Simulation summary

Ti3Sn7O20 (Cmmm)
functional: r²SCAN
net moment: 0.00 μB per atom

Ag2ZnGeSeS3 (No. 8)
functional: r²SCAN
net moment: 0.00 μB per atom

AgCuZnSnTe4 (No. 82), temperature: 300
functional: r²SCAN
lattice thermal conductivity along c at 300 K by the Boltzmann equation in r2SCAN: 3.34 W/(m K)

Sc2MgO (No. 194)
functional: r²SCAN
energy of formation: -1.56 eV per atom

Y2ScN3 (No. 164)
functional: r2SCAN+rVV10
volume: 13.5 Å³ per atom

Ca2BiF (No. 129)
functional: G₀W₀@r2SCAN (with r2SCAN's spin-orbit coupling added)
calculated least direct gap by G0W0 with spin-orbit coupling: 1.15 eV
calculated excess of the least direct gap over the band gap by G0W0 with spin-orbit coupling: 0.24 eV

CaGe3Se4 (No. 160), (10-11) slab
functional: r²SCAN
remark: may be polar
surface energy: 0.32 J/m²

Mg2ZnTe3 (No. 44), temperature: 300
functional: Boltzmann equation in r2SCAN+rVV10
mean lattice thermal conductivity at 300 K by the Boltzmann equation in r2SCAN: 10.40 W/(m K)
lattice thermal conductivity in r2SCAN with dispersion forces at 300 K in the worst direction: 9.90 W/(m K)
ratio of the best direction's lattice thermal conductivity to the worst's at 300 K by the Boltzmann equation in r2SCAN: 1.12
mean width of the phonons, as a share of their frequency, at 300 K by the Boltzmann equation in r2SCAN: 0.94 %
share of the lattice thermal conductivity that is tunnelling between modes at 300 K by the Boltzmann equation in r2SCAN: 0.71 %

Zr2CuSi4 (No. 63), (170) slab
functional: r2SCAN+rVV10
surface energy: 1.93 J/m²

Ba4SnO6 (R-3c)
functional: Boltzmann equation in the hybrid HSE06
share of the lattice thermal conductivity that is tunnelling between modes at 300 K by the Boltzmann equation in HSE06: 16.73 %
ratio of the best direction's lattice thermal conductivity to the worst's at 300 K by the Boltzmann equation in HSE06: 1.50
lattice thermal conductivity in HSE06 at 300 K in the worst direction: 1.92 W/(m K)
mean width of the phonons, as a share of their frequency, at 300 K by the Boltzmann equation in HSE06: 2.96 %
mean lattice thermal conductivity at 300 K by the Boltzmann equation in HSE06: 2.24 W/(m K)

MgZn3O4 (No. 8)
functional: Boltzmann equation in r2SCAN
share of the lattice thermal conductivity that is tunnelling between modes at 300 K by the Boltzmann equation in r2SCAN: 0.63 %
ratio of the best direction's lattice thermal conductivity to the worst's at 300 K by the Boltzmann equation in r2SCAN: 1.21
lattice thermal conductivity in its worst direction at 300 K by the Boltzmann equation in r2SCAN: 26.45 W/(m K)
mean width of the phonons, as a share of their frequency, at 300 K by the Boltzmann equation in r2SCAN: 0.92 %
mean lattice thermal conductivity in r2SCAN at 300 K: 28.39 W/(m K)

PbDy2S4 (No. 62)
functional: HSE
density: 6.34 g/cm³
energy above competing phases: 8 meV/atom

Ag3AuTe2 (I4132), (211) surface
functional: r2SCAN+rVV10
remark: perhaps lowered by a distortion
surface energy: 0.51 J/m²

AgFe2Mo3O12 (No. 2), gap: HSE06, wavelength: 589, thickness: 30
functional: r2SCAN+U with independent particles and HSE06's gap
absorption coefficient at 589 nm: 0.53 per μm
limiting solar efficiency of a film 30 nm thick: 3.2 %
electronic permittivity by independent particles: 4.90

Ag3AuO2 (No. 166)
functional: r²SCAN
calculated band gap: 0.67 eV

Ba3NiO4 (No. 161), (0001) slab
functional: r²SCAN
remark: may be polar
surface energy: 0.74 J/m²

BeCN2 (I-4m2)
functional: r2SCAN, static, by perturbation theory
largest static d for like polarisations: 1.01 pm/V
powder-averaged static d: 0.74 pm/V

Ti5Co6In (P-3m1)
functional: r²SCAN
shear modulus: 96 GPa
Young's modulus: 241 GPa

pyrochlore Nd2Pt2O7
functional: r²SCAN
shear modulus: 89 GPa
Young's modulus: 233 GPa

Ti4As3 (No. 220)
functional: r2SCAN+rVV10
plasma frequency along a: 2.55 eV
plasma frequency along b: 2.55 eV
plasma frequency along c: 2.55 eV
highest plasma frequency of any direction: 2.55 eV

CaYZn10 (No. 47)
functional: r²SCAN
net moment: 0.00 μB per atom

AcAs (No. 225)
functional: r²SCAN
lattice thermal conductivity in its best direction at 300 K by the Boltzmann equation in r2SCAN: 10.16 W/(m K)

Bi4MgTe7 (No. 164)
functional: HSEsol
calculated least direct gap: 0.86 eV
density: 7.47 g/cm³
energy above competing phases: 5 meV/atom

LiBeP (No. 129)
functional: HSE
calculated band gap: 1.75 eV